First-principles data

When p-type carriers in digallium trisulfide [#109] is calculated with HSE06 + spin-orbit coupling, the largest ratio of power factor to scattering time at room temperature is 13 ×10¹⁰ W/(m K² s), the largest ratio of power factor to scattering time at 600 K is 33 ×10¹⁰ W/(m K² s) and the largest ratio of power factor to scattering time at 900 K is 44 ×10¹⁰ W/(m K² s).

When Cu2Ga2Se3S [#5] is calculated with HSE06 + spin-orbit coupling, the intrinsic carrier concentration at 900 K is 2e+15 cm⁻³.

When p-type carriers in In6TeO12 [#148] is calculated with HSE06 + spin-orbit coupling (remark: The holes are so heavy that they may hop rather than move in bands, which the calculation assumes), the Seebeck coefficient (1e+18 cm⁻³ doping, 900 K) is 928 uV/K, the Seebeck coefficient (1e+19 cm⁻³ doping, 900 K) is 730 uV/K, the Seebeck coefficient (1e+20 cm⁻³ doping, 900 K) is 532 uV/K and the Seebeck coefficient (1e+21 cm⁻³ doping, 900 K) is 333 uV/K.

When BaGa2Sb2O7 [#155] is calculated with r2SCAN, the strongest IR peak position is 628 cm⁻¹, the IIR of the strongest band is 2914 km/mol, the total IR intensity is 6736 km/mol and the highest infrared-active longitudinal optical mode frequency is 921 cm⁻¹.

When C10H8AgClN2 [#15] is calculated with r2SCAN + spin-orbit coupling, the intrinsic thermopower along the most conductive direction at 900 K is 816 uV/K, the Seebeck coefficient S of the undoped material at 900 K along the axis of second-highest conductivity is 130 uV/K and the intrinsic S at T = 900 K along the principal axis with the smallest σ is 152 uV/K.

We ran r2SCAN on the zinc phosphide ZnP [#2] and found that its average phonon frequency is 210 cm⁻¹, its ΘD from the first moment of the phonon DOS is 404 K, its largest gap in the vibrational density of states (VDOS) is 68 cm⁻¹, its ZPE is 39.1 meV/atom and its heat capacity per unit mass at constant volume and 298 K is 0.465 J g⁻¹ K⁻¹.

When GaAlAsP [#160] is calculated with r2SCAN, the strongest IR peak position is 374 cm⁻¹, the IIR of the strongest band is 589 km/mol, the total IR intensity is 1365 km/mol and the highest infrared-active longitudinal optical mode frequency is 455 cm⁻¹.

When Cs2KBP2 [#12] is calculated with r2SCAN+rVV10, the maximum phonon frequency is 1162 cm⁻¹, the highest zone-center longitudinal optical phonon frequency is 1162 cm⁻¹, the average phonon frequency is 199 cm⁻¹, the ΘD from the first moment of the phonon DOS is 381 K, the largest gap in the vibrational density of states (VDOS) is 626 cm⁻¹ and the ZPE is 37.0 meV/atom.

When the lanthanum cadmium aluminum sulfide La3CdAlS7 [#173] is calculated with r2SCAN (remark: signs depend on the cell's orientation), the electronic term of the EO tensor element r13 is 0.06 pm/V, the electronic term of the EO tensor element r51 is 0.06 pm/V, the electronic term of the EO tensor element r41 is 0.00 pm/V and the electronic term of the EO tensor element r33 is 0.08 pm/V.

We ran r2SCAN on the calcium tungsten oxide Ca2WO5 [#5] (at a temperature of 300 K) and found that its lattice thermal conductivity κL is 5.0 W/mK, its lattice thermal conductivity κl in the absence of isotopic disorder is 5.0 W/mK, its lattice thermal conductivity of a polycrystal with 100 nm grains is 3.4 W/mK, its lattice contribution to the thermal diffusivity is 2.3 mm²/s, its ρc_v is 2.11 MJ/(m³ K) and its anharmonic linewidth/frequency (heat-capacity-weighted, %) is 2.3.

When p-type carriers in GeNb2O6 [#15] is calculated with HSE06 + spin-orbit coupling, the largest ratio of power factor to scattering time at room temperature is 9.3 ×10¹⁰ W/(m K² s), the largest ratio of power factor to scattering time at 600 K is 16 ×10¹⁰ W/(m K² s) and the largest ratio of power factor to scattering time at 900 K is 18 ×10¹⁰ W/(m K² s).

We ran r2SCAN on Ba5Al5Pb [P-6m2] and found that its root mean square atomic displacement (Ba, ∥ c, 298 K) is 0.128 Å, its rms thermal displacement of Ba atoms normal to the c axis at 298 K is 0.132 Å, its root mean square atomic displacement (Al, ∥ c, 298 K) is 0.112 Å, its rms thermal displacement of Al atoms normal to the c axis at 298 K is 0.114 Å, its root mean square atomic displacement (Pb, ∥ c, 298 K) is 0.144 Å and its rms thermal displacement of Pb atoms normal to the c axis at 298 K is 0.137 Å.

When the thallium niobium sulfide Tl3NbS4 [#217] is calculated with r2SCAN+rVV10 and r2SCAN, the strongest IR peak position is 420 cm⁻¹, the IIR of the strongest band is 1345 km/mol, the total IR intensity is 2281 km/mol and the highest infrared-active longitudinal optical mode frequency is 438 cm⁻¹.

We ran r2SCAN on SrGa2B2O7 [#63] and found that its energy above the ground-state hull is 5 meV/atom, its cohesive energy per atom is 5.88 eV/atom and its D_calc is 4.29 g/cm³.

When wurtz-stannite Li2CdGeO4 is calculated with r2SCAN, the maximum squared thickness-shear coupling factor is 14.6 %, the highest e31,f under substrate clamping is 1.10 C/m² and the maximum energy harvesting figure of merit is 15.9 GPa.

We ran r2SCAN on AgScTe2O8 [#65] (at a temperature of 600 K) and found that its median heat-carrier speed in the least thermally conductive direction is 2.0 km/s and its median phonon lifetime (heat-carrying modes, minimum-κ direction) is 2.0 ps.